[r2SCAN+U] LiTiVO4 [Pmn21]: average volume per atom = 10.2 Å³ per atom
[PBEsol] NaO8VW2 [P2]: average volume per atom = 11.2 Å³ per atom